DFT results

Formula; Case; Method; Remark; γ_surf (mean of both faces) [J m-2]; Energy above the bulk monoclinic (P21/c) polymorph [meV per cation]; Energy of the parent bulk crystal relative to the bulk monoclinic (P21/c) phase [meV per cation]; Size of the vacuum-level shift from one face to the other [eV]
polar o-phase (Pca21) HfO2 (100) film with 6 layers of metal ions and vacuum on both sides; uncapped slab with 1×2 periodicity, polar axis ∥ c; r2SCAN on r2SCAN+rVV10 geometries; not checked against measurements; 1.70; 509.0; 61.7; 0.00